DFT results

Q: What does PBEsol give for ordered InP0.25Sb0.75 in P3m1, no. 156 (remark: without LO-TO splitting)?
A: The top zone-centre optical mode is 291 1/cm.

Task: estimate the PBEsol result for AlGaSrS4 in P4/nbm, no. 125.
Answer: n_avg (long-wavelength limit, mean over directions) 2.283 and optical birefringence (extraordinary minus ordinary) 0.203

Task: estimate the GW (G0W0@PBEsol) result for Hf2MgCaO6 in Imm2, no. 44.
Answer: computed E_g (direct) 5.563 eV

Task: estimate the BLYP result for In4CaSrO8 in F-43m, no. 216 (remark: doubtful: it includes the strain energy of another functional's geometry).
Answer: enthalpy of formation -2.03 eV/atom

Task: estimate the r²SCAN0 result for Mg6GeO8 in Fm-3m.
Answer: computed bandgap 7.38 eV

Q: What does PBEsol give for silver lanthanum tungstate in I-4, no. 82?
A: The enthalpy of formation is -2.28 eV/atom.

Q: What does PBEsol give for HfFe4Pd in F-43m (+6.75% shear strain between [110] and [001])?
A: The electronic density of states near the Fermi level (within about 0.2 eV) is 1.002 states/eV per atom, the degree of spin polarisation around E_F is -22.52 %, the largest local spin magnetic moment μ_spin is 2.041 μB, the strain energy is 20.18 meV atom⁻¹ and the shearing stress (τ) is 7.518 GPa.

Task: estimate the r2SCAN result for β-PbO2 in P42/mnm (+1.5% biaxial strain in the (110) plane).
Answer: frequency of the lowest Γ-point optical mode (negative values denote imaginary frequencies) 68.95 1/cm